compound, symmetry, system, theory, remark, log₁₀ cv for 50% Ar trapping at 100 °C (cv in vacancies per host atom), log₁₀ cv for 50% Ar trapping at 400 °C (cv in vacancies per host atom), log₁₀ cv for 50% Ar trapping at 800 °C (cv in vacancies per host atom)
RuSi (ruthenium monosilicide), Pm-3m, "bound Ar–vacancy pair, with the vacancy on the Ru site,", r²SCAN+rVV10 on rescaled r²SCAN geometries, "not checked against measurements; the small cell strains the interstitial, raising its energy", -64.4, -35.3, -21.9
CoSi2 (cobalt disilicide), Fm-3m, "bound Ar–vacancy pair, with the vacancy on the Co site,", RPBE on rescaled r²SCAN geometries, not checked against measurements, -19.7, -10.7, -6.6
Ni2Si, Pnma, Ar trapped at a vacancy of Si, RPBE on rescaled r²SCAN geometries, "not checked against measurements; the whole cell distorts with the interstitial, so it may depend much on the cell's size; the small cell strains the interstitial, raising its energy", -59.4, -33.0, -20.7
RhAl (rhodium aluminide), Pm-3m, "bound Ar–vacancy pair, with the vacancy on the Al site,", r²SCAN+rVV10 on rescaled r²SCAN geometries, "not checked against measurements; the small cell strains the interstitial, raising its energy", -96.9, -53.5, -33.4